First-principles data

[DFT (PBE)] Co8FeCrNb2 in P6_3mc: lattice constant a = 4.694 Å, lattice constant c = 15.46 Å
[PBE0@PBE] GeSi5 in I-4m2, at p = 2 GPa: calculated smallest direct gap = 1.722 eV